rhombohedral CoSc7Cl12 (space group R-3), (10-10) surface plane, Cl-terminated, with Cl, a half-occupied layer of Sc2Cl2, ScCl, Cl, ScCl and CoSc beneath, from the bulk band edges by r²SCAN -> CBM depth below vacuum 3.94 eV
2H-AlN, vacancy-Ge pair (V_Al–Ge_Al) by PBE0 (remark: v_Al can rearrange into a lower defect) -> binding energy Eb for Ge_Al (q = +1) + V_Al (q = +1) -> (Ge_Al–V_Al) (q = +2) (positive means attraction) -0.51 eV, binding energy Eb for Ge_Al (q = +1) + V_Al (q = 0) -> (Ge_Al–V_Al) (q = +1) (positive means attraction) 0.27 eV, binding energy Eb for Ge_Al (q = +1) + V_Al (q = -1) -> (Ge_Al–V_Al) (q = 0) (positive means attraction) 0.89 eV, binding energy Eb for Ge_Al (q = +1) + V_Al (q = -2) -> (Ge_Al–V_Al) (q = -1) (positive means attraction) 1.29 eV, binding energy Eb for Ge_Al (q = +1) + V_Al (q = -3) -> (Ge_Al–V_Al) (q = -2) (positive means attraction) 1.74 eV
tetragonal YVO4 (space group I4_1/amd), O-site vacancy (v_O) by DD-RSH-CAM (remark: further charges may be stable) -> trap level Et − Ev (2+/1+) 2.44 eV, trap depth Ec − Et (2+/1+) 3.88 eV, trap level Et − Ev (1+/0) 4.78 eV, trap depth Ec − Et (1+/0) 1.54 eV
wurtzite GaN (space group P63mc), In on Ga's site next to a vacancy of Ga by HSE06 (remark: In_Ga–v_Ga can rearrange into a lower defect) -> binding energy Eb for In_Ga (q = 0) + V_Ga (q = 0) -> (In_Ga–V_Ga) (q = 0) (positive means attraction) 0.01 eV, binding energy Eb for In_Ga (q = 0) + V_Ga (q = -1) -> (In_Ga–V_Ga) (q = -1) (positive means attraction) 0.07 eV, binding energy Eb for In_Ga (q = 0) + V_Ga (q = -2) -> (In_Ga–V_Ga) (q = -2) (positive means attraction) 0.05 eV, binding energy Eb for In_Ga (q = 0) + V_Ga (q = -3) -> (In_Ga–V_Ga) (q = -3) (positive means attraction) 0.03 eV
trigonal Mg3Cu2Zn2P4 (space group P-3m1), (0001) surface plane, Zn-terminated, with P beneath by r²SCAN -> vacuum work function 3.34 eV
Sr3ZnPdO6 (space group R-3c), Pd vacancy, in the growth that favours it most by r2SCAN with HSE06 band edges (remark: further charges may be stable) -> midgap formation energy 3.98 eV
TiNb3O6 (space group R-3), Cl on O's site, site 18f at 0.08 0.24 0.17 by r2SCAN with HSE06 band edges -> unpaired electron number in the q = +1 state 0.00, unpaired electron number in the q = 0 state 1
iridarsenite (IrAs2) (space group P2_1/c), (100) surface plane, As-terminated, with Ir beneath by r²SCAN -> E_CBM − ESS (lowest unoccupied surface state) 0.56 eV, isotropic part of the surface stress tensor (positive for tension) 0.6 N/m